LiHf2S4 in No. 227 / r2SCAN+rVV10 / modulus of elasticity in shear 24 GPa / E-modulus 64 GPa